| Formula | Case | Method | Remark | Result |
|---|---|---|---|---|
| O2(ads) → 2 O(ads) on Cp-covered Rh(211) (1.7 Cp nm⁻²) | in-plane cell area 1.78 nm² | harmonic transition-state theory on rev-vdW-DF2 | this method missed its lab check on clean surfaces' barriers; it may split as it lands; the search may have missed a lower arrangement of the layer | log₁₀ of the forward rate constant kf (s⁻¹) at 200 °C 11.1; log₁₀ of the forward rate constant kf (s⁻¹) at 300 °C 11.5; log₁₀ of the forward rate constant kf (s⁻¹) at 400 °C 11.7 |
| β-ZrF4 (-111) facet | ligand transfer F* + SnCl4 → Cl* + SnFCl3, which hands Cl to a top Zr atom (originally bonded to 6 F), surface area of 1.80 nm² per cell | ωB97M-V//r2SCAN+rVV10 | r2SCAN+rVV10 missed its lab check on barriers; a lower path may exist; the saddle may be that of another motion | energy barrier from the adsorbed state 0.65 eV; transition-state energy relative to the separated reactants 0.07 eV; reverse activation energy from the adsorbed products 0.34 eV; overall barrier height with desorption, max(Ej − Ei) for state j after state i 1.23 eV |